Simulation summary

Formula	Space group	System	Method	Remark	Result
GaN	P63mc, hexagonal	ordered alloy with Al substituting for 1 of 8 Ga atoms, wurtzite structure, neutral Ga7AlN8 cell of symmetry P3m1	RPBE	-	average lattice parameter a referred to the host unit cell 3.232 Å; c_avg (host-cell basis) 5.258 Å
SiCl4/CoSi2(111) (Si-terminated)	-	-	rev-vdW-DF2	this method missed its lab check	adsorbate binding energy (negative = attractive) -0.40 eV; formation energy w.r.t. HCl(g) + SiH4(g) + H2(g) -3.56 eV
amorphous In-Zn-O with In:Zn = 5:1	-	O atom (bonded to 4 In at 2.13 to 2.33 Å), defect-free, quenched sample 1	r²SCAN with semicore states	such values missed their lab check; a learned potential made the glass	¹⁷O quadrupolar coupling constant C_Q 2.94 MHz
gaseous SnH(NMe2)3	-	-	PBE0-D3(BJ)	-	electric dipole moment 0.43 D; ε_HOMO -5.73 eV; computed frontier orbital energy gap 5.46 eV; ZPE 660.1 kJ mol⁻¹; molar entropy under standard conditions of pressure, 298 K 525 J/(mol K); harmonic ν̃ of the most intense IR band 2953 1/cm
amorphous multicomponent oxide with In, Ga and Zn cations in a mole ratio of 4:1:1	-	20 O atoms (those within 4 Å of the defect) at an O vacancy holding one H (charge -1; as H on metal; the missing O was bonded to 2 In, 1 Ga and 1 Zn; nearest metals Zn at 1.8 Å, In at 1.8 Å, Zn at 2.5 Å, In at 2.7 Å and In at 3.5 Å)	r2SCAN	not checked against measurements; a learned potential made the glass; it may ionize in a larger cell; metals trap two of the electrons, and in HSE06 such forms are almost never as stable as charge +1; without the cell's charged background, about 0.2 eV higher per unit of positive charge	site-averaged initial-state O 1s CLBE shift relative to the same sites without the defect -0.02 eV
reaction CCCHCHCC* → CHCHCC* + C2* on Si/Ti-terminated C54-TiSi2(131) (axes a < b < c)	-	-	harmonic transition-state theory on RPBE//rev-vdW-DF2	the saddle has no imaginary mode on a rigid slab; a much lower path may exist; the saddle is mainly another motion than the bond's breaking	log10(kf/s⁻¹) at 200 °C -5.0; log10(kf/s⁻¹) at 300 °C -1.8; log10(kf/s⁻¹) at 400 °C 0.5; log10 kb (s⁻¹ per site, unit coverages) at 300 °C -1.4
zinc-blende ZnS	F-43m	interstitial H, in its lowest form at each charge	DD-r²SCAN	not checked against measurements	defect relaxation volume in charge state +1 at EF = E_VBM 13.7 Å^3; charge-state +1 relaxation volume, Fermi level pinned to the conduction band edge 23.6 Å^3; slope of defect formation energy vs. (001) biaxial tensile strain, charge state +1, Fermi level at VBM -55 meV/%; dE_f/dε for uniaxial stress ∥ [110] (ε > 0 in tension, q = +1, EF = E_VBM, min. over orientations) -37 meV/%; upper limit over orientations of the formation energy vs. tensile strain slope, uniaxial stress along [110], charge +1, Fermi energy at the valence band edge -19 meV/%
pristine monoclinic HfO2(-111) slab after adding 5.3 HBr per nm² as adsorbate	-	removal of one surface atom as HfBr4(g), 1.31 nm² cell	HSE06//r²SCAN+rVV10	not checked against measurements; a rebuilt layer, which a real surface needn't reach; an upper bound	removal energy of the most easily removed site found, with surface species providing any ligands 3.83 eV
ZB InAs	-	Ta interstitial (Ta(i)), in the growth that favours it most, with chemical potentials relative to the elements of -0.6 eV for Ta	r²SCAN+rVV10 with HSE06 band edges + a hydrogenic model with r²SCAN's band mass	a lower state may be missing; not checked against measurements	E_form at the VBM (q = +2) 3.31 eV; E_form at the VBM (q = +1) 3.72 eV; E_form at the VBM (q = 0) 4.15 eV
Si–N bond scission by aqueous HF/H3PO4 in the SiN_x model cluster Si(NH2)2(OH)-NHSiH3	-	3 further explicit waters, etchant at 1 mol/L, its parts already together, associative path	PBE0-D3(BJ)/SMD//B3LYP-D4	this method missed its lab check	Gibbs free energy of association of the separated reactants into the reactant complex at 25 °C -7.3 kJ mol⁻¹; G_rel of the 1st intermediate (adduct, T = 25 °C, referenced to separated reactants) -79.8 kJ mol⁻¹; Gibbs energy at 25 °C of the second transition state, where the silicon–oxygen bond forms, referenced to infinitely separated reactants -46.3 kJ mol⁻¹; Gibbs free energy change from the separated reactants to the second intermediate, an adduct, at 25 °C -61.8 kJ mol⁻¹; relative free energy ΔG of the adduct INT3 at 25 °C with the separated reactants as reference -101.3 kJ mol⁻¹; Gibbs free energy change at 25 °C on going from the separated reactants to transition state 4 (breaking of the Si-N bond) -75.6 kJ mol⁻¹
amorphous multicomponent oxide with In, Ga and Zn cations in a mole ratio of 3:1:2	-	In atom (neighbours O at 2.11, 2.12, 2.13, 2.19, 2.24 and 2.31 Å; nearest metal Ga at 3.01 Å; 2.66 Å from the defect) at interstitial H (charge 0; as H on metal; nearest metals Zn at 1.7 Å, In at 2.6 Å, In at 2.7 Å, Zn at 3.0 Å and Ga at 3.0 Å)	HSE06 on r²SCAN geometries	a learned potential made the glass; the structure isn't a minimum in HSE06; this method's Ga and In couplings were 30 to 70% too small in two measured radicals; the isotropic part lacks core polarization; this form is never the stable one in HSE06	A_iso(¹¹⁵In) -53.2 MHz; ¹¹⁵In HFCC (smallest-magnitude principal component) -50.8 MHz; principal value of A(¹¹⁵In) with the second-largest magnitude -52.1 MHz; principal hyperfine parameter Aii of ¹¹⁵In (largest in magnitude) -56.7 MHz
B–Cd pair (neutral atoms, isolated)	-	lowest electronic state found, classical scattering by the repulsive part of the potential, Cd striking B at rest, by laboratory energy	scalar-relativistic r²SCAN	not checked against measurements	cross-section for nuclear stopping at an energy of 1140 eV 452 eV Å²; cross-section for nuclear stopping at an energy of 3420 eV 778 eV Å²; cross-section for nuclear stopping at an energy of 11399 eV 1200 eV Å²; cross-section for nuclear stopping at an energy of 34197 eV 1540 eV Å²
clean TiN(100) surface	-	reaction Ru(PhEt)(Et-chd) → Ru(PhEt)* + Et-chd* (Ru(PhEt)(Et-chd) = (1-ethyl-1,4-cyclohexadiene)(ethylbenzene)ruthenium) at a full inhibitor layer of trimethoxy(propyl)silane (bound by Si(nPr)(OMe)3 → SiC5H13O2* + CH3O*; 1.7 per nm²), 1.78 nm² cell	rev-vdW-DF2//r²SCAN+rVV10	not checked against measurements; from a constrained structure, not a true saddle; its electronic state is in doubt	TS energy relative to separated reactants 4.05 eV; ΔE‡ (from the adsorbed state) 4.65 eV; inhibitor-induced shift in transition-state energy (inhibited minus uninhibited surface, each at its best site) 3.66 eV
reaction NH2* + NH* → NH3* + N* on Hf/N-terminated HfN(100)	-	-	rev-vdW-DF2	not checked against measurements; the program warned about an electronic state	energy of reaction with all species adsorbed separately 1.40 eV
the gas-phase reaction NbMe5 + NH3 → NbMe4(NH2) + CH4	-	-	transition-state theory on r²SCAN-D4//PBE0-D3(BJ)	not checked against measurements; the barrier from the reactants' complex may be much higher	log10 of the reaction frequency per molecule (s⁻¹) in 100 Pa of co-reactant at 200 °C -2.4; log10 of the reaction frequency per molecule (s⁻¹) in 100 Pa of co-reactant at 300 °C -1.6; log10 of the reaction frequency per molecule (s⁻¹) in 100 Pa of co-reactant at 400 °C -1.0
OH-terminated amorphous Al2O3 (7.2 OH nm⁻²)	-	reaction O-H* + Ru(tmm)(CO)3 → O-Ru(CO)3(tmm·H)* (Ru(tmm)(CO)3 = tricarbonyl(trimethylenemethane)ruthenium) at a full inhibitor layer of acetylacetone (enol) (bound by Hacac + OH* → C5H7O2* + H2O; 3.6 per nm²), less one molecule per cell,, 1.11 nm² cell, gas at 10 Pa	transition-state theory on ωB97M-V//r²SCAN+rVV10	not checked against measurements; an unconfirmed saddle; one patch of a glass that a learned potential made; the slab has a lower form; with estimated vibrations	kB T² d ln k/dT for the reaction from the adsorbed state at 250 °C 1.84 eV; log10[k(250 °C)/s⁻¹] for the adsorbed precursor state reacting -5.8; lg(k_rev/s⁻¹), T = 250 °C 1.4; log10(forward TOF / s⁻¹) at 250 °C, without the back reaction -15.2
H_O (one H on an O site) in amorphous In-Ga-Zn oxide with In:Ga:Zn = 2:3:1	-	mean over 6 sites with 1 In + 2 Ga around the site	HSE06	a learned potential made the glass; not checked against measurements; the RPA puts such levels lower in energy; some of its traps are shallow in r2SCAN, and may ionise in a larger cell	(1+/1-) thermodynamic transition level below the conduction band edge -0.59 eV; E_CBM − ε(+1/-1), with any energy-lowering hop made in each charge state -0.59 eV
Si(OH)3–CH3 + HF·H3O⁺ (aqueous Si–C cleavage, low-k OSG cluster model)	-	3 further explicit waters, etchant at 1 mol/L, its parts already together, an alternative to the lowest path found, dissociative path	ωB97M-V/SMD//B3LYP-D4	this method missed its lab check	activation free energy at 25 °C (largest rise from the reactants or any earlier minimum) 167.2 kJ mol⁻¹
Rh(CH2CHCHCH2)(a) → Rh(CH2CHCHCH)(a) + H(a) on the Rh(111) facet	-	-	rev-vdW-DF2	this method puts whole depositions too far uphill	energy of reaction with all species adsorbed separately -0.21 eV
surface obtained by adding 1.5 Br atoms per nm² to bare Cu(111)	-	recoil ejection of CuBr from the surface, kick along the outward normal to the group CuBr as a whole with ligands that it shared with its neighbours, which has 9 Cu-Cu and 2 Br-Cu bonds to the surface and whose Cu lies 2.02 Å below the highest atom, 0.66 nm² cell at 0 K, one trajectory after a recoil of 5.29 eV	r²SCAN molecular dynamics	-	mag. moment on the CuBr (atomic spheres, 217.18 fs) 0.00 μB; mag. moment on the CuBr (atomic spheres, 282.95 fs) 0.00 μB
*CH3C + *O → *CH2C + *OH on Ru(10-11)	-	-	r²SCAN+rVV10//rev-vdW-DF2	the same calculation in rev-vdW-DF2 missed its lab check	ETS − EIS, with the reactants adsorbed separately as the initial state 1.55 eV
interstitial hydrogen in low-density amorphous InGaZnO4 (5.53 g/cm³)	-	168-atom sample no. 8	HISS + transition-state theory with r²SCAN prefactors	a learned potential made the glass; the activation energy is too high, to judge by measurements	trap-limited defect diffusivity at 100 °C as log10(D in cm²/s), EF at the CBM, trapping in charge state -1 -22.1; trap-limited defect diffusivity at 200 °C as log10(D in cm²/s), EF at the CBM, trapping in charge state -1 -17.6; trap-limited defect diffusivity at 300 °C as log10(D in cm²/s), EF at the CBM, trapping in charge state -1 -14.7; trap-limited defect diffusivity at 400 °C as log10(D in cm²/s), EF at the CBM, trapping in charge state -1 -12.7
first intermediate in the aqueous cleavage of the Si-O bond of Si(OH)3-OSi(OH)3 (a cluster model of SiO2) by HF with HCl	-	3 further explicit waters, etchant at 1 mol/L, its parts already together, associative path; at this point: adduct	B3LYP-D4/C-PCM	-	silicon–oxygen separation along the bond to the leaving group 1.711 Å; Si–F bond distance (new bond) 1.741 Å; angle of the new bond relative to the bond to the leaving group 177 °
Ta(CH3O)3(NH3)_ads → Ta(CH3OH)(CH3O)2(NH2)_ads on TaN(10-11) (ε phase, N surface termination)	-	-	optB88-vdW//rev-vdW-DF2	this method puts whole depositions too far uphill	energy of reaction with all species adsorbed separately 0.51 eV
O vacancy with added H near the interface of SiO2 on the polar faces of GaN	-	0.7 Å into the amorphous SiO2 from interface 1, the Ga face, (0001), of GaN against SiO2	HSE06	one site in one model; not checked against measurements	binding energy (positive if bound) relative to interstitial H 3.9 Å into the amorphous SiO2 (Fermi level at mid-gap of GaN) -0.26 eV
interstitial H in amorphous In-Ga-Zn oxide (In:Ga:Zn = 1:3:2)	-	mean over samples	r²SCAN + transition-state theory	a learned potential made the glass; the activation energy is too high, to judge by measurements	Arrhenius activation energy of the defect diffusivity (q = +1, 100–400 °C) 1.29 eV
gas-phase dissociative electron attachment e⁻ + AlMeEt → AlMe + C2H5⁻	-	-	ωB97M-V//ωB97X-D3(BJ)	not checked against measurements	thermochemical onset at 0 K 1.76 eV
gas-phase ZnCl2(NH3) fragmentation yielding ZnCl2 and NH3	-	-	B2GP-PLYP-D3(BJ)//ωB97X-D3(BJ)	not checked against measurements	D_0 0.86 eV
gaseous Ti(NCO)(OMe)3	-	name: (isocyanato)trimethoxotitanium	r²SCAN-D4//ωB97X-D3(BJ)	not checked against measurements	vertical ionization energy 9.20 eV; adiabatic IE 9.05 eV; electron affinity at the fixed neutral geometry 0.00 eV; AEA 0.64 eV; anion VDE 1.35 eV
α-quartz SiO2	P3221	As on Si's site next to interstitial O, charge -1, atom: Si with 5 O at 1.67 to 1.87 Å, 1.7 Å from the defect	PBEsol ΔSCF on r²SCAN geometries	such values missed their lab check; the frozen core may make Si's shifts 10 to 20% too large	Si 2p BE shift vs. pristine crystal -1.54 eV
clean (10-10)-oriented InN surface	-	reaction Si (adatom) + In (top layer) → Si (top layer) + In (adatom) (incorporation of an adatom), 1.61 nm² cell	r²SCAN+rVV10	not checked against measurements	incorporation energy ΔE (exothermic negative) -2.87 eV
2H-WS2 (P63/mmc) with V on 2% of the W sites (3.7×10²⁰ cm⁻³)	-	bulk layered crystal, periodic array of neutral dopants, at the undoped r2SCAN+rVV10 lattice	r²SCAN on r²SCAN+rVV10 geometries	not checked against measurements	spin–orbit coupling (SOC) contribution to the depth of EF below the valence band top for the pure host with rigid bands at the same hole density -0.001 eV